First-principles data

| Compound | Symmetry | Method | Result |
|---|---|---|---|
| Ba₂AgZn₄Al₃ | P4̄m2, #115 | r2SCAN meta-GGA | per-atom electron population of the occupied Al(3p) states 3.2; mean energy of the filled aluminum 3p states measured from the Fermi level -1.99 eV |
| Ba₂Nd₂Fe₄O₁₁ | Cmmm, #65 | r2SCAN+U | Vzz(Ba) 7.47 ×10²¹ V/m²; asymmetry parameter of the electric field gradient at Ba 0.83; magnitude of the Ba quadrupole coupling constant 42.6 MHz; frequency of the uppermost Ba NQR line 23.6 MHz |
| Y₃Cu₄Ge₂Si₂ | Immm, #71 | r2SCAN meta-GGA | plasma frequency 3.13 eV; Fermi velocity vF (rms) 5.86 ×10⁵ m/s; product of resistivity and mean free path 30.6 ×10⁻¹⁶ Ω m²; lowest free-carrier plasma energy 2.51 eV; maximum plasma energy ħω_p 3.89 eV; figure of merit ρλ along the optimal transport axis 21.3 ×10⁻¹⁶ Ω m² |
| Bi₂OSF₂ | Pmc2₁, #26 | r2SCAN+rVV10 | band gap pressure coefficient -26.0 meV/GPa; calculated band gap volume deformation potential 1.08 eV; calculated direct-gap volume deformation potential aV 1.38 eV; bulk modulus B 41.7 GPa |